Calculated properties

r2SCAN run on FeNi4Zn [C2/m] finished: average volume of iron atoms by Bader partitioning = 10.4 Å^3, average volume of nickel atoms by Bader partitioning = 11.3 Å^3, average volume of zinc atoms by Bader partitioning = 10.8 Å^3
r2SCAN run on ordered Ga₀.₇₅Al₀.₂₅ [Imm2] finished: average volume of gallium atoms by Bader partitioning = 18.4 Å^3, average volume of aluminum atoms by Bader partitioning = 14.2 Å^3